DFT results

With DFT-r2SCAN, we obtain for Ti₃BeB₅ (space group Pmma) a magnetic moment per atom of 0.00 Bohr magnetons per atom. Calculations on Pb2S3 (space group C2/m) with optB86b-vdW yield a magnetic moment per atom of 0.00 Bohr magnetons per atom. Calculations on SiN2 (space group Pa-3) with DFT-HSE06 yield a computed E_gap of 6.73 eV. Calculations on the VRh₃(211) surface (space group Pm3̄m) with DFT-r2SCAN yield an electron work function of 4.56 eV. Calculations on the LiMn₃Ge₂Te₆(0001) surface (space group R3̄m) with DFT-r2SCAN yield an electron work function of 3.45 eV. With Boltzmann equation in r²SCAN, we obtain for LaBiHf₂O₇ (space group P4₃) (temperature: 300) a directionally averaged lattice thermal conductivity κL at 300 K from the r2SCAN phonon BTE of 1.02 W/m·K, a minimum over directions of the lattice thermal conductivity κl at 300 K from r2SCAN Boltzmann transport of 0.98 W/m·K, a ratio of maximum to minimum directional lattice thermal conductivity at 300 K from the Boltzmann transport equation with the r2SCAN functional of 1.13, a mean phonon Γ/ω (r2SCAN, 300 K) of 6.8 % and a r2SCAN coherence fraction κC/(κP + κC) at 300 K of 64 %. With DFT-r2SCAN, we obtain for the AcSeS(010) surface (space group Pnma) a γ_surf of 0.63 J/m^2. With DFT-r2SCAN, we obtain for Ba2FeO4 (space group I4/mmm) a formation energy per atom of -2.44 eV atom⁻¹. With r²SCAN, for the best-conducting or the mean polarisation, we obtain for Hf₄CN₃ (space group Pm3̄m) an energy of the first plasmon for the polarisation of highest conductivity or averaged over polarisations of 2.88 eV. With DFT-r2SCAN, we obtain for BaAcH₄ (space group P4/mmm) (wavelength: 633, thickness: 10) a difference in %R between polarizations (λ = 633 nm) of 3 points. Calculations on Bi₂ZrO₄S (space group P4/mmm) with DFT-HSE06 yield a formation energy per atom of -1.85 eV atom⁻¹. Calculations on SrAg₆Al₄Ge₂O₁₂ (space group C2/m) with r²SCAN, from the optical spectrum yield a free-carrier plasma energy of 3.66 eV. With DFT-HSE06, we obtain for Cs₂InSe₂I (space group I4̄m2) a computed E_gap of 2.29 eV. Calculations on CuHg (space group P2₁3) with DFT-r2SCAN yield a volume of 16.8 Å3/atom. Calculations on zinc-blende carborundum with DFT-HSE06 yield a valence-band Nv*K* at the HSE06 level of 8.5, a mh* in the lightest direction (HSE06) of 0.68 m_0, a maximum effective mass of holes over all directions with the HSE06 hybrid functional of 0.68 m_0, a smallest HSE06 direct gap between the top two valence bands near the band edge of 0.00 eV, an assured hole complexity factor calculated with the HSE06 hybrid functional of 8.5 and an assured DOS mass md* for holes from HSE06 of 2.83 m_0. With DFT-r2SCAN, we obtain for the tungsten digermanide(001) surface (space group I4/mmm) a γ_surf of 1.67 J/m^2. Calculations on the Zn₂TiGeN₄(001) surface (space group I4̄) with DFT-r2SCAN (remark: may be polar) yield a γ_surf of 2.17 J/m^2. Calculations on Na2Pb2Te3 (space group R-3m) with r²SCAN+rVV10 yield a frequency of the lowest Γ-point optical mode of 34 cm^-1, a highest optical phonon frequency for q → 0 including the nonanalytic term of 186 cm^-1 and a mean wavenumber of the polar vibrational modes of 36 cm^-1. With DFT-r2SCAN, we obtain for the Ga₂BP₃N₈(0001) surface (space group R3) (remark: may be polar) a γ_surf of 2.09 J/m^2. With DFT-r2SCAN, we obtain for inverse spinel MgGa2O4 (space group Imma) a volume of 10.1 Å3/atom. With DFT-HSE06, we obtain for Ca₂Te₇O₁₆ (space group C2) (temperature: 300) a lattice thermal conductivity along the c axis at 300 K (BTE, HSE06) of 0.82 W/m·K. With Monte Carlo on r²SCAN's valleys, we obtain for BeSiS₃ (space group C222₁) (bands: r2scan, direction: fastest, kelvin: 300, field: 20, length: 50) an electron peak velocity v_peak of 1.19 10⁷ cm/s, an applied field needed to bring electrons to 90% of their highest drift velocity of 120 kV/cm, an electron drift velocity reduction from E_peak to 2E_peak of 9 %, an electron drift velocity under an applied field of 20 kV/cm of 0.47 10⁷ cm/s, an average electron energy at 20 kV/cm of 0.059 eV and an electron v_avg from x = 0 to 50 nm under an applied field of 20 kV/cm of 0.41 10⁷ cm/s. With DFT-r2SCAN, we obtain for ErMgHg2 (space group Fm-3m) a formation energy per atom of -0.52 eV atom⁻¹. Calculations on Sr2OsC2 (space group Pnma) with DFT-PBEsol yield a rigidity modulus of 34 GPa and a Young's modulus of elasticity of 83 GPa. Calculations on AgAlSi₂As₄ (space group I4̄) with DFT-HSE06 yield a computed Eg^dir of 1.44 eV and a ρ of 4.57 g/cm3. With DFT-r2SCAN, we obtain for Nb₂MoTc₂ (space group P4mm) a ρph(300 K) along the best-conducting direction (r2SCAN) of 6.50 μΩ cm, a resistivity anisotropy ρ_max/ρ_min (r2SCAN) of 1.31, a ρph(77 K) from Ziman's resistivity formula of 0.77 μΩ cm, a phonon-limited temperature coefficient of resistivity α (r2SCAN, 300 K) of 0.381 % per K, a Drude momentum relaxation time at T = 300 K calculated with r²SCAN of 25.9 fs and an unscreened plasma frequency ωp from the r²SCAN functional of 5.17 eV. Calculations on stannic pyrophosphate (space group P2₁2₁2₁) with G0W0 with spin-orbit coupling yield a computed E_gap of 7.42 eV. Calculations on Ba₂CdAsP (space group Cmc2₁) with r²SCAN+rVV10 yield a ρ of 5.24 g/cm3, a decomposition energy (negative if stable) of -3 meV per atom and a cohesive energy (E_coh) of 3.61 eV atom⁻¹. With Meep, on r²SCAN+rVV10 with the gap of HSE06, we obtain for AgBi₈Cu₇O₈Se₂S₆ (space group Pm) (gap: HSE06) a best focus (BF) difference between two pitches on the photomask of 6.4 nm and a dense-line contrast of the mask of 98.3 %. With DFT-r2SCAN, we obtain for the Ba₂SnWO₆(101̄1) surface (space group R3̄) (remark: perhaps lowered by a distortion) a γ_surf of 0.23 J/m^2. Calculations on the NaCa₂Y₂AsS₄(101) surface (space group C2/m) with r²SCAN+rVV10 yield a γ_surf of 0.70 J/m^2. With r²SCAN+rVV10, we obtain for In₂AsTe (space group R3̄m) a rigidity modulus of 35 GPa and a Young's modulus of elasticity of 90 GPa.